Calculations on Ca3Cd2Se4Te (Cm) with r²SCAN yield an electron band mass of 0.51 mₑ.

With r²SCAN, we obtain for SbAsO4 (I4_1/a) an electron band mass of 0.56 mₑ.

Calculations on Li4BaP2 (R-3m) with r²SCAN yield an electron band mass of 0.46 mₑ.

With r²SCAN, we obtain for CsIrSe2 (R3m) an electron band mass of 0.41 mₑ.

Calculations on SrCdNBr (R-3m) with PBEsol yield an electron band mass of 0.19 mₑ.

With PBEsol, we obtain for AlRhF6 (R-3) an electron band mass of 4.44 mₑ.

With optB86b-vdW, we obtain for Sn2OBr2 (C2/m) an electron band mass of 0.50 mₑ.

Calculations on MgCdZn2Te4 (R3m) with r²SCAN yield an electron band mass of 0.12 mₑ.

Calculations on Cd2Hg4SeS5 (Cm) with AM05 (remark: doubtful: the gap is so narrow that the bands may be inverted) yield an electron band mass of 0.03 mₑ.

Calculations on half-Heusler ZrIrSb with HSE06 yield an electron band mass of 0.40 mₑ.

With HSE06, we obtain for LiNbRhTl (F-43m) an electron band mass of 2.86 mₑ.

With PBEsol, we obtain for ScInN2 (P2/m) an electron band mass of 0.43 mₑ.

With r²SCAN, we obtain for NaHSe (R-3m) an electron band mass of 0.41 mₑ.

With r2SCAN+D3(BJ)-ATM, we obtain for TaNS (C2/m) an electron band mass of 1.25 mₑ.

Calculations on InGa5B2As8 (R3m) with HISS+SOC yield an electron band mass of 0.15 mₑ.

With r2SCAN+D4, we obtain for LiCuGa2Se4 (I-4) an electron band mass of 0.16 mₑ.

Calculations on Al6WO12 (R-3) with PBEsol (remark: doubtful) yield an electron band mass of 6.08 mₑ.

Calculations on SrCd3C4N8 (R-3m) with PBEsol yield an electron band mass of 0.61 mₑ.

With HSE06+D3(BJ), we obtain for In6TeS5 (Cm) an electron band mass of 0.16 mₑ.

Calculations on ZrTe2S6 (C2/m) with TM (remark: doubtful) yield an electron band mass of 0.55 mₑ.

Calculations on Ba2GaO3Br (P4/nmm) with r²SCAN yield an electron band mass of 0.38 mₑ.

With TASK, we obtain for In4B2N4AsP (Cm) (remark: doubtful: the gap is so narrow that the bands may be inverted) an electron band mass of 0.09 mₑ.

With r²SCAN, we obtain for LaBiO2Br2 (P4mm) an electron band mass of 0.29 mₑ.

With r²SCAN, we obtain for Hg3Zn2S5 (R3m) an electron band mass of 0.07 mₑ.

Calculations on Rb3KBr4F4 (Amm2) with HSE06 yield an electron band mass of 1.14 mₑ.

With PBEsol, we obtain for LiIrAs2O6 (R3) an electron band mass of 0.82 mₑ.

With LDA, we obtain for Al4PAsSb2 (I-4) (remark: doubtful) an electron band mass of 0.33 mₑ.

With r²SCAN, we obtain for Al5As2Sb3 (Imm2) (remark: doubtful: two programs disagree under PBEsol) an electron band mass of 0.37 mₑ.

With LDA, we obtain for Rb2KTcO4 (I-4) an electron band mass of 1.51 mₑ.

Calculations on InGaSTe2 (Cc) with r²SCAN yield an electron band mass of 0.26 mₑ.

Calculations on RbCsO (F-43m) with PBEsol yield an electron band mass of 0.33 mₑ.

With r²SCAN, we obtain for KAcPb2Se4 (I4/mmm) an electron band mass of 0.18 mₑ.